Calculations on the cubic SrO(100)/orthorhombic K₂S₃(010) heterojunction with r²SCAN+rVV10 with HSE06 band edges yield a valence offset (film less substrate) of -0.745 eV and a conduction offset (film less substrate) of 1.66 eV. With r²SCAN+rVV10 with HSE06 band edges, we obtain for R-3c AlF3(01-12) on P63mc AlN(10-10) a valence offset (film less substrate) of -4.44 eV and a conduction offset (film less substrate) of 0.661 eV. With r²SCAN+rVV10 with HSE06 band edges, we obtain for the cubic LiCl(100)/L-Mg₂NF(001) heterojunction a valence offset (film less substrate) of -1.27 eV and a conduction offset (film less substrate) of 2.95 eV. Calculations on the rhombohedral B(11-20)/tetragonal BaTiO₃(110) heterojunction with r²SCAN+rVV10 with HSE06 band edges yield a valence offset (film less substrate) of 3.61 eV and a conduction offset (film less substrate) of 2.38 eV. With r²SCAN+rVV10 with HSE06 band edges, we obtain for P4/nmm SnO(001) on P63mc BeO(10-10) a valence offset (film less substrate) of 3.89 eV and a conduction offset (film less substrate) of -5.46 eV. With r²SCAN+rVV10 with HSE06 band edges, we obtain for the tetragonal SrWO₄(101)/rhombohedral Al₂O₃(01-12) heterojunction a valence offset (film less substrate) of -0.588 eV and a conduction offset (film less substrate) of -2.84 eV. With r²SCAN+rVV10 with HSE06 band edges, we obtain for F-43m GaSb(110) on P63/mmc K3Bi(10-10) a valence offset (film less substrate) of -0.123 eV and a conduction offset (film less substrate) of 0.321 eV. Calculations on the hexagonal CaAgP(10-10)/cubic CdS(111)A heterojunction with r²SCAN+rVV10 with HSE06 band edges yield a valence offset (film less substrate) of 1.96 eV and a conduction offset (film less substrate) of -0.00394 eV. Calculations on the cubic AgBr(100)/double perovskite Ca₃WO₆(001) heterojunction with r²SCAN+rVV10 with HSE06 band edges yield a valence offset (film less substrate) of 1.78 eV and a conduction offset (film less substrate) of -0.892 eV. With r²SCAN+rVV10 with HSE06 band edges, we obtain for the anti-Ruddlesden–Popper Ca₄Bi₂O(001)/cubic BeS(110) heterojunction a valence offset (film less substrate) of 3.22 eV and a conduction offset (film less substrate) of 0.0641 eV. With r²SCAN+rVV10 with HSE06 band edges, we obtain for the hexagonal MoS₂(0001)/cubic LaAlO₃(110) heterojunction a valence offset (film less substrate) of 2.00 eV and a conduction offset (film less substrate) of -1.42 eV. Calculations on the rock-salt MgO(100)/chalcopyrite MgGeP₂(101) heterojunction with r²SCAN+rVV10 with HSE06 band edges yield a valence offset (film less substrate) of -2.43 eV and a conduction offset (film less substrate) of 2.18 eV.